compound & case & theory & remark & highest filled level relative to the wurtzite phase's (aligned at the anions) [eV] & lowest empty level relative to the wurtzite phase's (aligned at the anions) [eV] \\
\hline
AlN with 41.7% cation-site Gd doping in the layered-hexagonal (h-BN-type) phase, layers held planar & zero stress, one Al$_{28}$Gd$_{20}$N$_{48}$ special quasirandom structure (SQS) & HSE06 on r2SCAN+rVV10 geometries & not checked against measurements; 4f levels left out & 0.73 & -0.57 \\
planar-constrained hexagonal h-GaN with 8.33% of the cations replaced by Zn and 8.33% by Hf & zero stress, one Ga$_{40}$Zn$_{4}$Hf$_{4}$N$_{48}$ special quasirandom structure (SQS) & HSE06 on r2SCAN+rVV10 geometries & not checked against measurements & 0.36 & -0.03 \\
NaCl-type AlN with 8.33% Mg and 8.33% Si substitution on the cation sublattice & zero stress, one Al$_{40}$Mg$_{4}$Si$_{4}$N$_{48}$ special quasirandom structure (SQS) & HSE06 on r2SCAN+rVV10 geometries & not checked against measurements & 0.50 & 0.73 \\
ZnO with 33.3% cation-site Cd doping in the layered-hexagonal (h-BN-type) phase, layers held planar & zero stress, one Zn$_{32}$Cd$_{16}$O$_{48}$ special quasirandom structure (SQS) & HSE06 on r2SCAN+rVV10 geometries & not checked against measurements & -0.04 & 0.03 \\
ZB Al$_{0.67}$Sc$_{0.33}$N containing 12.5% indium (cation basis) & zero stress, one Al$_{26}$Sc$_{16}$In$_{6}$N$_{48}$ special quasirandom structure (SQS) & HSE06 on r2SCAN+rVV10 geometries & not checked against measurements & -0.17 & -0.33 \\
layered hexagonal (held flat) Al0.75Sc0.25N with In on 12.5% of the cation sites & stress-free, one quasi-random Al30Sc12In6N48 cell & HSE06 on r2SCAN+rVV10 geometries & not checked against measurements & 1.09 & 0.12 \\
NaCl-type GaN with 25% Mg and 25% Zr substitution on the cation sublattice & zero stress, one Ga$_{24}$Mg$_{12}$Zr$_{12}$N$_{48}$ special quasirandom structure (SQS) & HSE06 on r2SCAN+rVV10 geometries & not checked against measurements & -0.10 & -0.37 \\
NaCl-type GaN with 16.7% Mg and 16.7% Zr substitution on the cation sublattice & zero stress, one Ga$_{32}$Mg$_{8}$Zr$_{8}$N$_{48}$ special quasirandom structure (SQS) & HSE06 on r2SCAN+rVV10 geometries & not checked against measurements & -0.03 & 0.14 \\